First-principles data

Within HSE06, a neutral Pd vacancy (next to 8 Pd and 4 Ti) in TiPd6Bi (P4/mmm) (32-atom cell) is found to have a density of states within about 0.4 eV of the Fermi level of 0.396 states/eV per atom. Within HISS, MoCr7Ta4 (Cmm2, no. 35) (small pair separation) is found to have a density of states within about 0.4 eV of the Fermi level of 0.518 states/eV per atom. A neutral gold vacancy (site 2 of 4) in Au6TiY (Pmm2, no. 25) (32-atom host supercell, chemical potentials taken from the elemental phases) was studied in PBEsol, where its formation energy equals 1.5 eV. a (110)-oriented CuPt4Co3 surface (P4/mmm, no. 123) (thickness t = 3.8 Å) was studied in r2SCAN, where its net magnetic moment equals 1.1 μB/atom. A neutral barium vacancy in Pt2YBaP2 (P-3m1, no. 164) (24-atom simulation cell) was studied in HSE06, where its density of states within about 0.4 eV of the Fermi level equals 0.360 states/eV per atom. Within HSE06, a (100)-oriented AgRbO2 surface (Cmcm, no. 63) (thickness t = 11.6 Å) is found to have an electron affinity of 2.6 eV. Within r2SCAN, Pt substituting for Ni in NiAlS2 (I-42d) (25% Pt) is found to have a net spin moment of the cell of 4 μB. TlVNb4 (Amm2, no. 38) was studied in PET-OMat-S (machine-learned potential), where its bulk modulus equals 152 GPa. Within r2SCAN, a film, in (11-20) orientation, of CoRuNb (thickness ≈ 8 Å, Al substituted for the outermost Co) is found to have a calculated band gap of 0.0 eV. Within WC, a neutral barium vacancy in Mg2BaAs2O8 (R-3, no. 148) (52-atom simulation cell) is found to have a net spin moment of the cell of 2 μB and a largest spin moment on one atom of 0.197 μB. Within mBEEF, a neutral indium vacancy in CrInCs2I6 (Fm-3m, no. 225) (40-atom simulation cell) (remark: not the ground state; doubtful: the moment doesn't fit the electron count, so bands are partly filled on this k-mesh) is found to have a net spin moment of the cell of 12.25 μB and a largest spin moment on one atom of 3.363 μB. Rhodium at the iridium position in A15 IrMo3 (1 of 8 replaced) was studied in PBEsol, where its substitution energy equals 0.4 eV. A neutral lanthanum-on-calcium antisite in La2CaSbN (P4/mmm, no. 123) (40-atom host supercell, chemical potentials taken from the elemental phases) was studied in PBEsol, where its formation energy equals -0.2 eV. Within r2SCAN+D3(BJ), V2SeS3N6Cl4 (P1, no. 1) (remark: doubtful) is found to have a mean electron effective mass of 4.10 m_e. Within HSE06, Hf2ScN3 (P-3m1, no. 164) (remark: doubtful: it includes the strain energy of another functional's geometry) is found to have a formation energy of -1.9 eV/atom. Within r2SCAN+rVV10, Sn4Se3SC4N4F4 (Pm, no. 6) is found to have a density of 3.810 g/cm³, a mean distance to the nearest neighbour of 1.708 Å, a lattice constant a of 7.682 Å, a lattice constant b of 4.302 Å, a lattice constant c of 12.18 Å and a β of the conventional cell of 90.22 °.